First-principles data

| Formula | System | Theory | Remark | Shortest interfacial N-Zr bond, adsorbate N to substrate Zr [Å] | Largest change in N–H bond distance upon adsorption [Å] |
|---|---|---|---|---|---|
| NH2 adsorbed on fluorinated monoclinic ZrO2(-111), with 18.0 F per nm² | coverage 0.75 per nm², intact | r²SCAN+rVV10 | the surface is metastable, as it has a lower form | 2.38 | -0.006 |